At the PET-OMat-S (machine-learned potential) level, La₃RhAl₃Sn₂ (space group P6̄2m, no. 189) shows a stiffness matrix element C44 of 60.06 GPa, an isotropic Poisson ratio (VRH) of 0.274, an isotropic aggregate VP of 4.285 km s⁻¹, a transverse sound velocity vt of the polycrystalline aggregate of 2.393 km s⁻¹ and an elastic Debye temperature θD of 271.4 K.

At the MACE-MPA-0 (machine-learned potential) level, Sc₂VAlN (space group P4/mmm, no. 123) shows a stiffness matrix element C44 of 93.51 GPa, an isotropic Poisson ratio (VRH) of 0.232, an isotropic aggregate VP of 7.608 km s⁻¹, a transverse sound velocity vt of the polycrystalline aggregate of 4.495 km s⁻¹ and an elastic Debye temperature θD of 594.3 K.

At the SevenNet-0 (machine-learned potential) level, ZrPdNiSi₂ (space group I4̄m2, no. 119) shows a stiffness matrix element C44 of 54.89 GPa, an isotropic Poisson ratio (VRH) of 0.384, an isotropic aggregate VP of 5.840 km s⁻¹, a transverse sound velocity vt of the polycrystalline aggregate of 2.535 km s⁻¹ and an elastic Debye temperature θD of 346.0 K.

According to SevenNet-l3i5+D3(BJ) (machine-learned potential), YInO₂S (space group P4mm, no. 99) has a stiffness matrix element C44 of 10.30 GPa, an isotropic Poisson ratio (VRH) of 0.358, an isotropic aggregate VP of 4.846 km s⁻¹, a transverse sound velocity vt of the polycrystalline aggregate of 2.280 km s⁻¹ and an elastic Debye temperature θD of 293.2 K.

At the MACE-MPA-0 (machine-learned potential) level, cadmium orthogermanate (Cd₂GeO₄) (space group I4̄2m, no. 121) shows a stiffness matrix element C44 of 26.40 GPa, an isotropic Poisson ratio (VRH) of 0.363, an isotropic aggregate VP of 4.124 km s⁻¹, a transverse sound velocity vt of the polycrystalline aggregate of 1.910 km s⁻¹ and an elastic Debye temperature θD of 249.0 K.

According to PBEsol, InAlPSb (space group P4̄m2, no. 115) has a stiffness matrix element C44 of 36.76 GPa, an isotropic Poisson ratio (VRH) of 0.288, a Vickers hardness (empirical model) of 4.462 GPa, an isotropic aggregate VP of 4.684 km s⁻¹, a transverse sound velocity vt of the polycrystalline aggregate of 2.556 km s⁻¹ and an elastic Debye temperature θD of 282.8 K.

According to PET-OMat-S (machine-learned potential), MoCu6Al (space group P4/mmm) has a stiffness matrix element C44 of 86.72 GPa, an isotropic Poisson ratio (VRH) of 0.393, an isotropic aggregate VP of 4.799 km s⁻¹, a transverse sound velocity vt of the polycrystalline aggregate of 2.013 km s⁻¹ and an elastic Debye temperature θD of 289.7 K.

According to Stillinger-Weber (force field), Cd₂HgZnS₄ (space group R3m, no. 160) has a stiffness matrix element C44 of 29.89 GPa, an isotropic Poisson ratio (VRH) of 0.293, an isotropic aggregate VP of 4.678 km s⁻¹, a transverse sound velocity vt of the polycrystalline aggregate of 2.530 km s⁻¹ and an elastic Debye temperature θD of 293.5 K.